HSE06 ΔSCF on r2SCAN+rVV10 geometries run on bare wurtzite ZnO(10-10), surface Zn atom (bonded to 3 O, and to N of the adsorbate; 0.3 Å above the adsorbate-free surface's top heavy atom) beside the adsorbed product of the step SiH2(NEt2)2 → SiH2(NEt2)* + NEt2*, coverage 0.75 per nm² (remark: its lab check passed, but had no case like this; its calibration, in a metal, may not carry over; the product may have lower forms) finished: Zn 2p3/2 core ionization energy (relative to the vacuum level of the surface with no adsorbate, calibrated using one experimental peak) = 1027.13 eV
r2SCAN ΔSCF on HSE06 geometries run on Al2O3 on InGaZn4O7 (both amorphous), added Zn atom (bonded to 4 O at 1.92 to 2.00 Å; 5.2 Å into the amorphous Al2O3 from the interface) at Zn on Al's site (charge -1; 5.2 Å into the amorphous Al2O3 from the interface) in a stack (remark: atoms' shifts narrowly missed their lab check; one small model of the interface) finished: core-level Zn 2p3/2 binding energy (on a scale that puts the mean O 1s line of the amorphous Al2O3 at 531 eV, calibrated to one measured line of each element) = 1021.31 eV
HSE06 ΔSCF on r2SCAN+rVV10 geometries run on amorphous InGaZnO4 with 6.9 OH per nm², surface Zn atom (bonded to 4 O; 2.6 Å below the adsorbate-free surface's top heavy atom) beside intact adsorbed (3-dimethylaminopropyl)dimethylindium, coverage 0.86 per nm² (remark: its lab check passed, but had no case like this; one small patch, and a learned potential made the glass; the surface is metastable, as it has a lower form; partly dissociated, with a bond stretched by over 18%; its calibration, in a metal, may not carry over; a bond of the surface opens) finished: Zn 2p3/2 core ionization energy (relative to the vacuum level of the surface with no adsorbate, calibrated using one experimental peak) = 1025.91 eV
PBEsol ΔSCF on r2SCAN+rVV10 geometries run on clean (100) surface of TiN, Zn atom (bonded to Ti of the surface) of the adsorbed product of the step ZnEt* → Zn* + Et* (earlier: ZnEt2 dissociates at its bond to Et), coverage 0.86 × 10¹⁴ cm⁻² (remark: its lab check passed, but had no case like this; its calibration, in a metal, may not carry over; the product may have lower forms) finished: binding energy of the Zn 2p3/2 photoemission line (zero at the Fermi level, calibrated using one measured line) = 1022.34 eV
HSE06 ΔSCF on r2SCAN+rVV10 geometries run on bare zinc-blende ZnS(110), surface Zn atom (bonded to 3 S, and to N of the adsorbate; level with the adsorbate-free surface's top heavy atom) beside intact adsorbed SiMe3(NMe2), coverage 0.82 × 10¹⁴ cm⁻² (remark: its lab check passed, but had no case like this; its calibration, in a metal, may not carry over) finished: Zn 2p3/2 core ionization energy (relative to the vacuum level of the surface with no adsorbate, calibrated using one experimental peak) = 1027.13 eV
r2SCAN ΔSCF on r2SCAN+rVV10 geometries run on (2×2)-O/Ru(0001) (0.25 ML, hcp hollow), Zn atom (bonded to 2 C, and to Ru of the surface) of intact adsorbed ZnMe2, coverage 0.99 × 10¹⁴ cm⁻² (remark: its lab check passed, but had no case like this; its calibration, in a metal, may not carry over; at best metastable, as a reacted form is lower) finished: binding energy of the Zn 2p3/2 photoemission line (zero at the Fermi level, calibrated using one measured line) = 1021.32 eV